Calculated properties

According to r²SCAN-D4//ωB97X-D3(BJ), gaseous TeH(OEt) (name: ethoxohydridotellurium) (remark: not checked against measurements) has a vertical ionisation energy (VIE) of 8.40 eV, an IP_ad of 8.05 eV, an electron affinity (adiabatic) of 0.95 eV and a vertical detachment energy of the anion of 1.75 eV.
According to r²SCAN-D4//ωB97X-D3(BJ), gaseous Ru(OMe)3 (name: trimethoxoruthenium) (remark: not checked against measurements) has a vertical ionisation energy (VIE) of 7.44 eV, an IP_ad of 7.22 eV and an EA (vertical) of 0.62 eV.
According to ωB97M-V//ωB97X-D3(BJ), gaseous Rh(thd)(CO)2 (name: dicarbonyl(2,2,6,6-tetramethyl-3,5-heptanedionato)rhodium) (remark: not checked against measurements) has a vertical ionisation energy (VIE) of 8.15 eV, an IP_ad of 7.82 eV, an electron affinity (adiabatic) of 0.60 eV and a vertical detachment energy of the anion of 1.74 eV.
At the CCSD(T)//ωB97X-D3(BJ) level, gaseous Ni(OAc) (name: (acetato)nickel) (remark: not checked against measurements) shows a vertical ionisation energy (VIE) of 8.29 eV, an IP_ad of 8.07 eV and an EA (vertical) of 0.64 eV.
At the r²SCAN-D4//ωB97X-D3(BJ) level, gaseous Ru(PMe3) (name: (trimethylphosphine)ruthenium) (remark: not checked against measurements) shows a vertical ionisation energy (VIE) of 5.64 eV, an IP_ad of 5.49 eV, an EA (vertical) of 0.66 eV, an electron affinity (adiabatic) of 0.78 eV and a vertical detachment energy of the anion of 0.53 eV.
According to PBE0-D3(BJ)//ωB97X-D3(BJ), gaseous TaHF2 (name: difluorohydridotantalum) (remark: not checked against measurements; a ground state's spin is unsure) has a vertical ionisation energy (VIE) of 8.52 eV, an IP_ad of 8.16 eV, an EA (vertical) of 0.73 eV and an electron affinity (adiabatic) of 0.74 eV.
At the B2GP-PLYP-D3(BJ)//ωB97X-D3(BJ) level, gaseous C2F6 (name: hexafluoroethane) shows a vertical ionisation energy (VIE) of 14.26 eV and an IP_ad of 12.45 eV.
According to CCSD(T)//ωB97X-D3(BJ), gaseous AlMe(O2CH) (name: (formato)(methyl)aluminium) (remark: not checked against measurements) has a vertical ionisation energy (VIE) of 7.36 eV, an IP_ad of 6.32 eV, an EA (vertical) of 0.60 eV, an adiabatic electron affinity (AEA) for forming the rearranged anion of 1.18 eV and a VDE of the rearranged anion of 2.18 eV.
According to r²SCAN-D4//ωB97X-D3(BJ), gaseous InCl3(AsH3) (name: (arsine)trichloroindium) (remark: not checked against measurements) has a vertical ionisation energy (VIE) of 10.14 eV, an EA (vertical) of 0.67 eV, an adiabatic electron affinity EA_ad (anion fragments into a weakly bound complex) of 2.08 eV and a vertical photodetachment energy of the anion (loosely associated fragments) of 3.47 eV.
According to r²SCAN-D4//ωB97X-D3(BJ), gaseous Ga(O2CH) (name: (formato)gallium) (remark: not checked against measurements) has a vertical ionisation energy (VIE) of 9.36 eV, an IP_ad of 9.17 eV, an adiabatic electron affinity (AEA) for forming the rearranged anion of 0.24 eV and a VDE of the rearranged anion of 0.83 eV.
According to B2GP-PLYP-D3(BJ)//ωB97X-D3(BJ), gaseous SnH(OMe) (name: hydrido(methoxo)tin) (remark: not checked against measurements) has a vertical ionisation energy (VIE) of 9.01 eV, an IP_ad of 8.54 eV, an EA (vertical) of 0.66 eV, an electron affinity (adiabatic) of 0.84 eV and a vertical detachment energy of the anion of 0.95 eV.
At the ωB97M-V//ωB97X-D3(BJ) level, gaseous MoCl2(CO)2 (name: dicarbonyldichloromolybdenum) (remark: not checked against measurements) shows a vertical ionisation energy (VIE) of 8.74 eV, an IP_ad of 8.30 eV, an EA (vertical) of 2.33 eV, an electron affinity (adiabatic) of 2.74 eV and a vertical detachment energy of the anion of 3.20 eV.
According to PBE0-D3(BJ)//ωB97X-D3(BJ), gaseous Hf(OMe)4(CO) (name: carbonyltetramethoxohafnium) (remark: not checked against measurements) has a vertical ionisation energy (VIE) of 8.95 eV, an IP_ad of 8.49 eV, an electron affinity (adiabatic) of 0.55 eV and a vertical detachment energy of the anion of 1.80 eV.
According to PBE0-D3(BJ)//ωB97X-D3(BJ), gaseous CH2FCH=CH2 (name: 3-fluoropropene) has a vertical ionisation energy (VIE) of 10.06 eV and an IP_ad of 9.71 eV.
According to r²SCAN-D4//ωB97X-D3(BJ), gaseous CCl4 (name: carbon tetrachloride) (remark: this method's mean absolute error is over its lab check's limit) has a vertical ionisation energy (VIE) of 10.78 eV.
According to r²SCAN-D4//ωB97X-D3(BJ), gaseous SiMe2 (name: dimethylsilicon) (remark: not checked against measurements) has a vertical ionisation energy (VIE) of 7.96 eV, an IP_ad of 7.48 eV, an EA (vertical) of 0.52 eV and a vertical detachment energy of the anion of 0.72 eV.
At the r²SCAN-D4//ωB97X-D3(BJ) level, gaseous Zn(SiMe3)2 (name: bis(trimethylsilyl)zinc) (remark: not checked against measurements) shows a vertical ionisation energy (VIE) of 7.15 eV, an IP_ad of 6.64 eV, an electron affinity (adiabatic) of 0.22 eV and a vertical detachment energy of the anion of 0.80 eV.
According to PBE0-D3(BJ)//ωB97X-D3(BJ), gaseous Ta(SiH3)F4 (name: tetrafluoro(silyl)tantalum) (remark: not checked against measurements) has a vertical ionisation energy (VIE) of 10.53 eV, an adiabatic ionisation energy to the rearranged cation of 8.50 eV, an EA (vertical) of 0.85 eV, an electron affinity (adiabatic) of 1.45 eV and a vertical detachment energy of the anion of 2.16 eV.
At the B2GP-PLYP-D3(BJ)//ωB97X-D3(BJ) level, gaseous Sb(SiMe3) (name: (trimethylsilyl)antimony) (remark: not checked against measurements) shows a vertical ionisation energy (VIE) of 7.89 eV, an adiabatic ionisation energy to the rearranged cation of 7.65 eV, an EA (vertical) of 1.30 eV, an electron affinity (adiabatic) of 1.43 eV and a vertical detachment energy of the anion of 1.53 eV.
According to ωB97M-V//ωB97X-D3(BJ), gaseous Sb(SiH3)3 (name: tris(silyl)antimony) (remark: not checked against measurements) has a vertical ionisation energy (VIE) of 8.86 eV, an IP_ad of 7.83 eV, an electron affinity (adiabatic) of 0.23 eV and a vertical detachment energy of the anion of 1.51 eV.
According to CCSD(T)//ωB97X-D3(BJ), gaseous IrCl2 (name: iridium dichloride) (remark: not checked against measurements) has a vertical ionisation energy (VIE) of 10.00 eV, an IP_ad of 9.98 eV, an EA (vertical) of 2.95 eV, an electron affinity (adiabatic) of 3.06 eV and a vertical detachment energy of the anion of 3.18 eV.
At the B2GP-PLYP-D3(BJ)//ωB97X-D3(BJ) level, gaseous MoO3 (name: molybdenum trioxide) (remark: not checked against measurements; spin-contaminated) shows a vertical ionisation energy (VIE) of 12.00 eV.
According to ωB97M-V//ωB97X-D3(BJ), gaseous MoH(CO)4 (name: tetracarbonylhydridomolybdenum) (remark: not checked against measurements; spin-contaminated) has a vertical ionisation energy (VIE) of 7.78 eV.
According to r²SCAN-D4//ωB97X-D3(BJ), gaseous [LiCl]2 (name: lithium chloride dimer) (remark: not checked against measurements) has a vertical ionisation energy (VIE) of 10.05 eV and an IP_ad of 9.13 eV.
According to ωB97M-V//ωB97X-D3(BJ), gaseous InMe(NCO) (name: (isocyanato)(methyl)indium) (remark: not checked against measurements) has a vertical ionisation energy (VIE) of 7.98 eV, an IP_ad of 6.93 eV, an EA (vertical) of 1.77 eV, an electron affinity (adiabatic) of 2.24 eV and a vertical detachment energy of the anion of 2.53 eV.
According to r²SCAN-D4//ωB97X-D3(BJ), gaseous HCOF (name: formyl fluoride) (remark: this method's mean absolute error is over its lab check's limit) has a vertical ionisation energy (VIE) of 12.41 eV.
According to ωB97M-V//ωB97X-D3(BJ), gaseous AgO (name: silver monoxide) (remark: not checked against measurements) has a vertical ionisation energy (VIE) of 9.01 eV, an IP_ad of 8.81 eV, an EA (vertical) of 1.11 eV and a vertical detachment energy of the anion of 1.21 eV.
At the B2GP-PLYP-D3(BJ)//ωB97X-D3(BJ) level, gaseous Zn(Me-amd)2 (name: bis(N,N'-dimethylacetamidinato)zinc) (remark: not checked against measurements) shows a vertical ionisation energy (VIE) of 7.24 eV and an IP_ad of 7.01 eV.
At the B2GP-PLYP-D3(BJ)//ωB97X-D3(BJ) level, gaseous SeO3 (name: selenium trioxide) shows a vertical ionisation energy (VIE) of 13.14 eV and an electron affinity (adiabatic) of 3.21 eV.
At the ωB97M-V//ωB97X-D3(BJ) level, gaseous InMe(SiH3) (name: methyl(silyl)indium) (remark: not checked against measurements) shows a vertical ionisation energy (VIE) of 6.80 eV, an IP_ad of 5.88 eV, an EA (vertical) of 1.03 eV, an electron affinity (adiabatic) of 1.63 eV and a vertical detachment energy of the anion of 1.99 eV.
At the B2GP-PLYP-D3(BJ)//ωB97X-D3(BJ) level, gaseous MoCpBr2 (name: dibromo(cyclopentadienyl)molybdenum) (remark: not checked against measurements) shows a vertical ionisation energy (VIE) of 7.28 eV, an IP_ad of 7.03 eV, an EA (vertical) of 1.66 eV, an electron affinity (adiabatic) of 1.87 eV and a vertical detachment energy of the anion of 2.03 eV.
According to r²SCAN-D4//ωB97X-D3(BJ), gaseous NbF2Cl (name: chlorodifluoroniobium) (remark: not checked against measurements) has a vertical ionisation energy (VIE) of 8.43 eV, an IP_ad of 8.18 eV and an EA (vertical) of 1.00 eV.